Calculations on polar orthorhombic HfO$_{2}$ (space group 29) with cation-site Lu at 6.25% and compensating O vacancies on 1.56% of the O sublattice (Hf$_{30}$Lu$_{2}$O$_{63}$ SQS (one configuration), (001) film, in-plane strain +2% biaxial, single domain, long axis labelled 1, polarization axis labelled 3 with its sense taken from the fluorite parent) with r2SCAN+rVV10 yield a clamped-ion piezoelectric constant e33 of 0.54 C/m², an e33^int of -2.43 C/m² and a C33 at fixed internal atomic coordinates of 425 GPa.